Simulation summary

aqueous Mo-O scission with HCl as the etching species (MoO2(OH)-OMoO2OH cluster for MoO3), with 3 extra waters treated explicitly, 1 mol L⁻¹ preassembled etchant, metal first coordinates the incoming group
functional: ωB97M-V/C-PCM//B3LYP-D4
remark: this method missed its lab check; the change with temperature is unreliable; the metal has fewer neighbors than in many solids, so may react far more easily than its film; the metal may hold too few waters; ωB97M-V's barriers on metals are below measured ones; forms with a further bridge, which can be much lower, were left out
log10 of the Eyring rate constant per bond (s⁻¹) at 80 °C and 1 M preassociated etchant: -2.7

W–O bond cleavage in WO2(OH)-OWO2OH (a cluster model of WO3) by H2PO4⁻ in aqueous solution, extra explicit waters: 3, etchant: 1 M, path: new group binds to the metal first
functional: ωB97M-V/C-PCM//B3LYP-D4
remark: this method missed its lab check; the change with temperature is unreliable; the metal has fewer neighbors than in many solids, so may react far more easily than its film; the metal may hold too few waters; ωB97M-V's barriers on metals are below measured ones; forms with a further bridge, which can be much lower, were left out
per-bond log10 TST rate (rate in s⁻¹) for 1 M etchant at T = 80 °C: 4.3
per-bond log10 TST rate (rate in s⁻¹) for 1 M etchant at T = 160 °C: 5.9

NH2O⁻-mediated Si–N bond breaking in the Si(OH)3-N(SiH3)2 cluster model of silicon nitride in water, 3 additional explicit water molecules, 1 M etchant, associative mechanism
functional: PBE0-D3(BJ)/SMD//B3LYP-D4
remark: this method missed its lab check; the change with temperature is unreliable; ωB97M-V's Si-N barriers are far below those from measured etch rates
per-bond log10 TST rate (rate in s⁻¹) for 1 M etchant at T = 80 °C: 1.0

the aqueous cleavage of the Si-N bond of Si(NH2)3-NHSi(NH2)3 (a cluster model of silicon nitride) by HF, 3 further explicit waters, etchant at 1 mol/L, associative path
functional: LC-ωPBE-D3(BJ)/SMD//B3LYP-D4
remark: this method missed its lab check; the change with temperature is unreliable; probably overstates the barrier, as another protonated group would leave first; ωB97M-V's Si-N barriers are far below those from measured etch rates
per-bond log10 TST rate (rate in s⁻¹) for 1 M etchant at T = 80 °C: 5.5

aqueous Si-O scission with HF as the etching species (Si(OSiH3)(OH)2-OSiH3 cluster for SiO2), 4 additional explicit water molecules, 1 M etchant, associative mechanism
functional: r²SCAN-D4/SMD//B3LYP-D4
remark: this method missed its lab check; the change with temperature is unreliable
per-bond log10 TST rate (rate in s⁻¹) for 1 M etchant at T = 80 °C: 3.6

Si–C scission (cluster: SiF3-CH3, model for: low-k OSG, etchant: H3PO4, solvent: water), 3 additional explicit water molecules, 1 M etchant, associative mechanism
functional: ωB97M-V/C-PCM//B3LYP-D4
remark: this method missed its lab check; the change with temperature is unreliable
per-bond log10 TST rate (rate in s⁻¹) for 1 M etchant at T = 80 °C: -13.0
per-bond log10 TST rate (rate in s⁻¹) for 1 M etchant at T = 160 °C: -10.2

the aqueous cleavage of the Si-C bond of SiF3-CH3 (a cluster model of a low-k organosilicate) by HF2⁻, 4 further explicit waters, etchant at 1 mol/L, associative path
functional: r²SCAN-D4/SMD//B3LYP-D4
remark: this method missed its lab check; the change with temperature is unreliable
per-bond log10 TST rate (rate in s⁻¹) for 1 M etchant at T = 80 °C: -2.6

H2O2-mediated oxidation of the silicon model compound Si(SiH3)2(OH)–H at the Si–H bond in aqueous solution, with 3 extra water molecules treated explicitly, 1 mol L⁻¹ etchant, oxidation via a multistep mechanism
functional: ωB97M-V/C-PCM//B3LYP-D4
remark: this method missed its lab check; the change with temperature is unreliable; probably too high, as this functional overestimates saddles with a long O-O bond
per-bond log10 TST rate (rate in s⁻¹) for 1 M etchant at T = 80 °C: -8.0

the aqueous oxidation of the Si-Si bond of Si(OSiH3)3-SiH3 (a cluster model of silicon under its native oxide) by HO2⁻, 3 further explicit waters, etchant at 1 mol/L, multistep oxidation
functional: LC-ωPBE-D3(BJ)/SMD//B3LYP-D4
remark: this method missed its lab check; the change with temperature is unreliable; rough, as its top isn't a saddle
per-bond log10 TST rate (rate in s⁻¹) for 1 M etchant at T = 80 °C: 3.2

NH3-facilitated water attack on cluster-modeled GaP (Ga(OH)2(H2O)-PH2) with Ga-P bond rupture in an aqueous medium, explicit solvation by 3 extra waters, 1 molar etchant, hydrolytic mechanism
functional: ωB97M-V/C-PCM//B3LYP-D4
remark: this method missed its lab check; the change with temperature is unreliable; the metal has fewer neighbors than in many solids, so may react far more easily than its film; the metal may hold too few waters; ωB97M-V's barriers on metals are below measured ones
per-bond log10 TST rate (rate in s⁻¹) for 1 M etchant at T = 80 °C: -0.4

reaction SiH(GeH3)2-H + F⁻ (Si-H cleavage, aqueous, SiGe cluster model), 3 additional explicit water molecules, 1 M etchant, associative mechanism
functional: PBE0-D3(BJ)/SMD//B3LYP-D4
remark: this method missed its lab check; the change with temperature is unreliable
per-bond log10 TST rate (rate in s⁻¹) for 1 M etchant at T = 80 °C: -5.6

the aqueous cleavage of the Ga-N bond of Ga(OH)2(H2O)-NHGa(OH)2(H2O) (a cluster model of GaN) by HF with H3O⁺, 3 further explicit waters, etchant at 1 mol/L, its parts already together, a path on which the metal first binds the new group
functional: LC-ωPBE-D3(BJ)/SMD//B3LYP-D4
remark: this method missed its lab check; the change with temperature is unreliable; the metal has fewer neighbors than in many solids, so may react far more easily than its film; the metal may hold too few waters; ωB97M-V's barriers on metals are below measured ones; forms with a further bridge, which can be much lower, were left out
log10 of the Eyring rate constant per bond (s⁻¹) at 80 °C and 1 M preassociated etchant: 1.6

Si-C bond-breaking step in wet etching of low-k SiCOH (modeled by the Si(OH)F2-CH3 cluster) by aqueous OH⁻, 3 additional explicit water molecules, 1 M etchant, associative mechanism
functional: LC-ωPBE-D3(BJ)/SMD//B3LYP-D4
remark: this method missed its lab check; the change with temperature is unreliable
per-bond log10 TST rate (rate in s⁻¹) for 1 M etchant at T = 80 °C: -10.5

Ge-Ge bond oxidation by aqueous peracetic acid (Ge cluster model GeH2(OH)-GeH3), with 3 extra water molecules treated explicitly, 1 mol L⁻¹ etchant, oxidation via a multistep mechanism
functional: LC-ωPBE-D3(BJ)/SMD//B3LYP-D4
remark: this method missed its lab check; the change with temperature is unreliable; B3LYP-D4 and ωB97M-V disagree, so the saddle may be misplaced; ωB97M-V's barriers for Ge and SiGe are far above those from measured etch rates
per-bond log10 TST rate (rate in s⁻¹) for 1 M etchant at T = 80 °C: -8.5

Si–C bond cleavage in Si(NH2)3-CH2SiH3 (a cluster model of SiCN) by OH⁻ in aqueous solution, 3 additional explicit water molecules, 1 M etchant, associative mechanism
functional: r²SCAN-D4/SMD//B3LYP-D4
remark: this method missed its lab check; the change with temperature is unreliable
per-bond log10 TST rate (rate in s⁻¹) for 1 M etchant at T = 80 °C: -3.4

H3PO4-facilitated splitting of the Si–N linkage of Si(NHSiH3)2F-NHSiH3 (a molecular model of silicon nitride) by water in aqueous media, 3 additional explicit water molecules, 1 M etchant, associative mechanism
functional: ωB97M-V/C-PCM//B3LYP-D4
remark: this method missed its lab check; the change with temperature is unreliable; ωB97M-V's Si-N barriers are far below those from measured etch rates
per-bond log10 TST rate (rate in s⁻¹) for 1 M etchant at T = 80 °C: 2.8
per-bond log10 TST rate (rate in s⁻¹) for 1 M etchant at T = 160 °C: 2.4

Si–C scission (cluster: Si(OH)2F-CH3, model for: low-k OSG, etchant: HF, solvent: water), 3 additional explicit water molecules, 1 M etchant, associative mechanism
functional: ωB97M-V/C-PCM//B3LYP-D4
remark: this method missed its lab check; the change with temperature is unreliable
per-bond log10 TST rate (rate in s⁻¹) for 1 M etchant at T = 80 °C: -12.1

aqueous cleavage of the Si-Cl bond of Si(SiH3)3-Cl (a cluster model of silicon after a halogen's etch) by water (helped by NH4⁺), direct reaction in 1 M etchant without forming an adduct, 3 extra explicit solvent waters
functional: r²SCAN-D4/SMD//B3LYP-D4
remark: this method missed its lab check; the change with temperature is unreliable
per-bond log10 TST rate (rate in s⁻¹) for 1 M etchant at T = 80 °C: 4.7

aqueous Si-Ge oxidation by CH3CO3H (SiGe cluster model: SiH3-GeH3), oxidation by a one-step mechanism, 1 mol dm⁻³ etchant, 3 explicit water molecules added
functional: PBE0-D3(BJ)/SMD//B3LYP-D4
remark: this method missed its lab check; the change with temperature is unreliable; ωB97M-V's barriers for Ge and SiGe are far above those from measured etch rates
per-bond log10 TST rate (rate in s⁻¹) for 1 M etchant at T = 80 °C: -3.4

aqueous-phase hydrolysis of the Si-N linkage by H3O⁺ in the Si(CH2SiH3)(OH)2-NHSiH3 cluster representing SiCN, 3 additional explicit water molecules, 1 M etchant, associative mechanism
functional: ωB97M-V/C-PCM//B3LYP-D4
remark: this method missed its lab check; the change with temperature is unreliable; ωB97M-V's Si-N barriers are far below those from measured etch rates
per-bond log10 TST rate (rate in s⁻¹) for 1 M etchant at T = 80 °C: 4.5
per-bond log10 TST rate (rate in s⁻¹) for 1 M etchant at T = 160 °C: 4.0

HF-mediated hydrolysis of the Si–Br bond on halogen-etched silicon in aqueous media (cluster model: SiH(SiH3)2–Br), 3 additional explicit water molecules, 1 M etchant, associative mechanism
functional: LC-ωPBE-D3(BJ)/SMD//B3LYP-D4
remark: this method missed its lab check; the change with temperature is unreliable; rough, as its top isn't a saddle
per-bond log10 TST rate (rate in s⁻¹) for 1 M etchant at T = 80 °C: 6.6

ethylenediamine-assisted hydrolysis of the Si–C bond in the low-k organosilicate cluster model Si(OH)3–CH3 in aqueous solution, 3 additional explicit water molecules, 1 M etchant, associative mechanism
functional: LC-ωPBE-D3(BJ)/SMD//B3LYP-D4
remark: this method missed its lab check; the change with temperature is unreliable
per-bond log10 TST rate (rate in s⁻¹) for 1 M etchant at T = 80 °C: -13.3

wet-chemical Si-H bond oxidation by aqueous PAA (peracetic acid) in a SiH2(SiH3)-H cluster representing silicon, with 3 extra water molecules treated explicitly, 1 mol L⁻¹ etchant, oxidation via a multistep mechanism
functional: LC-ωPBE-D3(BJ)/SMD//B3LYP-D4
remark: this method missed its lab check; the change with temperature is unreliable
per-bond log10 TST rate (rate in s⁻¹) for 1 M etchant at T = 80 °C: -12.2

Si cluster model SiF3-Si(SiH3)3 undergoing Si-Si oxidation by aqueous peroxyacetic acid, with 3 extra water molecules treated explicitly, 1 mol L⁻¹ etchant, oxidation via a multistep mechanism
functional: ωB97M-V/C-PCM//B3LYP-D4
remark: this method missed its lab check; the change with temperature is unreliable
per-bond log10 TST rate (rate in s⁻¹) for 1 M etchant at T = 80 °C: 2.4